Q: What does PET-OMAD-S (machine-learned potential) give for the scandium indium gallium nitride Sc3InGa2N6 [P3m1]?
A: The ΔEf is -1.05 eV/atom.

Q: What does PET-MAD-S 1.6 (machine-learned potential) give for AgCuAl2Te4 [I-4]?
A: The ΔEf is -0.44 eV/atom.

Task: estimate the MACE-MPA-0 (machine-learned potential) result for Eu2Au4ZnGaIn2 [C222].
Answer: ΔEf -0.54 eV/atom

Task: estimate the PET-MAD-S 1.6 (machine-learned potential) result for intermetallic Y3ScHf4Ag4 [Cm].
Answer: ΔEf -0.12 eV/atom

Q: What does HSE06 hybrid DFT give for ZnTa2N4 [Fd-3m]?
A: The ΔEf is -0.88 eV/atom.

Task: estimate the DFT-LDA result for intermetallic Sr2BaAl [P4mm].
Answer: ΔEf -0.06 eV/atom

Task: estimate the r²SCAN+D3(BJ) result for LaHBr2 [P63/mmc].
Answer: ΔEf -1.99 eV/atom

Task: estimate the HSE06 hybrid DFT result for the scandium zirconium nitride Sc2ZrN [Immm].
Answer: ΔEf -0.98 eV/atom

Task: estimate the PET-OMat-S (machine-learned potential) result for Ba3SrN4I2 [P1].
Answer: ΔEf -1.03 eV/atom

Q: What does r²SCAN+rVV10 give for LiScSeTe [P3m1] (remark: doubtful: it includes the strain energy of another functional's geometry)?
A: The ΔEf is -1.57 eV/atom.

Task: estimate the r2SCAN meta-GGA result for the manganese aluminum germanide Mn2Al2Ge [P-3m1].
Answer: ΔEf -0.13 eV/atom

Task: estimate the PBEsol+D3 result for Al3As2Sb [Imm2] (remark: doubtful: it includes the strain energy of another functional's geometry).
Answer: ΔEf -0.32 eV/atom

Task: estimate the DFT-LDA result for the chromium aluminum carbide Cr8Al3C [P422] (remark: doubtful: it includes the strain energy of another functional's geometry).
Answer: ΔEf 0.31 eV/atom

Q: What does RPA@r²SCAN give for intermetallic TiIrRhCd [F-43m]?
A: The ΔEf is -0.53 eV/atom.

Task: estimate the SevenNet-0 (machine-learned potential) result for ordered ZnS0.8Se0.2 [Cm].
Answer: ΔEf -0.79 eV/atom

Task: estimate the PBEsol+D3(BJ) result for the sodium barium antimonide NaBaSb [F-43m].
Answer: ΔEf -0.76 eV/atom